DFT results

crystal, symmetry, method, result
GeSn2N4, P21/m, MACE-MPA-0 (machine-learned potential), lowest optical phonon at the zone centre (negative if imaginary) 59.70 cm⁻¹
HfMoN2, P-6m2, DFT-PBEsol, lowest optical phonon at the zone centre (negative if imaginary) 94.40 cm⁻¹
AlIn4PAs4, R3m, PET-MAD-S 1.6 (machine-learned potential), lowest optical phonon at the zone centre (negative if imaginary) 33.74 cm⁻¹
WAu2S4, P-42m, PBE+D3(BJ), lowest optical phonon at the zone centre (negative if imaginary) 36.12 cm⁻¹
AgCo, P-6m2, PET-OMat-S (machine-learned potential), lowest optical phonon at the zone centre (negative if imaginary) 84.71 cm⁻¹
AlGa4P4As, R3m, SevenNet-l3i5 (machine-learned potential), lowest optical phonon at the zone centre (negative if imaginary) 48.81 cm⁻¹
LiNiCdIn, F-43m, PET-OMat-S (machine-learned potential), lowest optical phonon at the zone centre (negative if imaginary) 122.6 cm⁻¹
SnAuNi2, Fm-3m, PET-OMat-S (machine-learned potential), lowest optical phonon at the zone centre (negative if imaginary) 127.7 cm⁻¹
PtNi3Al4, Cmmm, DFT-PBEsol, lowest optical phonon at the zone centre (negative if imaginary) 96.74 cm⁻¹
ordered InSe0.5S0.5, P-3m1, MACE-MPA-0+D3(BJ) (machine-learned potential), lowest optical phonon at the zone centre (negative if imaginary) 20.49 cm⁻¹
BiSbI6, R3, PET-OMat-S+D3(BJ) (machine-learned potential), lowest optical phonon at the zone centre (negative if imaginary) 35.01 cm⁻¹
Al4CuRu, P4/mmm, DFT-PBEsol, lowest optical phonon at the zone centre (negative if imaginary) 127.0 cm⁻¹
La4S5O, Cm, DFT-PBE, lowest optical phonon at the zone centre (negative if imaginary) 60.64 cm⁻¹; mean electronic relative permittivity 6.243; long-wavelength refractive index (mean over directions) 2.499
Ta2HfC3, P-3m1, PET-OMat-S (machine-learned potential), lowest optical phonon at the zone centre (negative if imaginary) 102.1 cm⁻¹
PbGaY, P-62m, SevenNet-0 (machine-learned potential), lowest optical phonon at the zone centre (negative if imaginary) 33.15 cm⁻¹
LuNiZnIn, F-43m, PET-OMat-S (machine-learned potential), lowest optical phonon at the zone centre (negative if imaginary) 97.36 cm⁻¹
ordered Sn0.75Si0.25S2, C2/m, MACE-MPA-0+D3(BJ) (machine-learned potential), lowest optical phonon at the zone centre (negative if imaginary) 66.92 cm⁻¹
CuLiClBr, P3m1, DFT-PBEsol, lowest optical phonon at the zone centre (negative if imaginary) 37.32 cm⁻¹
Ir2TiWO8, Immm, PET-OMat-S (machine-learned potential), lowest optical phonon at the zone centre (negative if imaginary) 95.56 cm⁻¹
Zn5S2Se2Te, I-4m2, Stillinger-Weber (force field), lowest optical phonon at the zone centre (negative if imaginary) 54.18 cm⁻¹
In4Se3S, Cm, MACE-MPA-0+D3(BJ) (machine-learned potential), lowest optical phonon at the zone centre (negative if imaginary) 18.92 cm⁻¹
Th3Na, Pm-3m, DFT-PBEsol, lowest optical phonon at the zone centre (negative if imaginary) 65.12 cm⁻¹
Al3Cu4AgPt2, Cm, MACE-MPA-0 (machine-learned potential), lowest optical phonon at the zone centre (negative if imaginary) 66.41 cm⁻¹
VWSi4, Cmmm, DFT-PBEsol, lowest optical phonon at the zone centre (negative if imaginary) 177.5 cm⁻¹
ScYN2, P4/nmm, PET-MAD-S 1.6+D3(BJ) (machine-learned potential), lowest optical phonon at the zone centre (negative if imaginary) 136.2 cm⁻¹
MoWS2Se2, Pm, PET-OMAD-S+D3(BJ) (machine-learned potential), lowest optical phonon at the zone centre (negative if imaginary) 32.63 cm⁻¹
ordered In0.8Al0.2P, I-4, DFT-PBE, lowest optical phonon at the zone centre (negative if imaginary) 75.27 cm⁻¹
ordered Hf0.5Zr0.5Si, Pmc21, SevenNet-0 (machine-learned potential), lowest optical phonon at the zone centre (negative if imaginary) 87.03 cm⁻¹
NiPdGeSi, Pmn21, PET-OMat-S (machine-learned potential), lowest optical phonon at the zone centre (negative if imaginary) 93.14 cm⁻¹
AuCo3, Pm-3m, EAM (force field), lowest optical phonon at the zone centre (negative if imaginary) 137.1 cm⁻¹
CoB4, Pnnm, SevenNet-0 (machine-learned potential), lowest optical phonon at the zone centre (negative if imaginary) 92.53 cm⁻¹
Cu2Co, I4/mmm, MEAM (force field), lowest optical phonon at the zone centre (negative if imaginary) 146.8 cm⁻¹